DFT results

rhombohedral Ni3MnO6(01-12) surface [R3, no. 146]; r2SCAN+U (remark: may be polar); E_surf: 1.38 J/m2
orthorhombic Ba4Sb2Te(001) surface [Pnma, no. 62]; r2SCAN+rVV10; E_surf: 0.45 J/m2
tetragonal LiGaSe2(112) surface [P-4m2, no. 115]; r2SCAN+rVV10; E_surf: 0.54 J/m2
triclinic Ni13Pd2(10-1) surface [P-1, no. 2]; r²SCAN; E_surf: 2.09 J/m2
orthorhombic ZnB12C2(112) surface [Imma, no. 74]; r²SCAN; E_surf: 2.45 J/m2
monoclinic NaAgBeSiS4(101) surface [Pc, no. 7]; r²SCAN; E_surf: 0.41 J/m2
monoclinic Sc2CrZrGe4Se12(100) surface [C2, no. 5]; r2SCAN+rVV10; E_surf: 0.34 J/m2
Ni2ZnGe [Fm-3m], (331) surface, no spin; r²SCAN; E_surf: 1.29 J/m2
K15Sc7Ir8O30 [C2/m], (203) surface; r²SCAN (remark: perhaps lowered by a distortion); E_surf: 1.01 J/m2
monoclinic Ti3Al7(100) surface [C2/m, no. 12]; GGA-PBEsol; E_surf: 1.59 J/m2
rhombohedral PtTe6(21-31) surface [R-3, no. 148]; r2SCAN+rVV10; E_surf: 0.42 J/m2
monoclinic Sr2Zr5N8(010) surface [Cm, no. 8]; r²SCAN; E_surf: 1.95 J/m2
Sc2InGa2 [P4/mbm], (110) surface; r²SCAN; E_surf: 1.30 J/m2
tetragonal Ta2Os(103) surface [I4/mmm, no. 139]; r²SCAN; E_surf: 2.62 J/m2
tetragonal BiOS(001) surface [I4/mmm, no. 139]; r2SCAN+rVV10 (remark: may be polar); E_surf: 0.69 J/m2
hexagonal TaMo3N6(11-22) surface [P6_3/mcm, no. 193]; r²SCAN; E_surf: 1.85 J/m2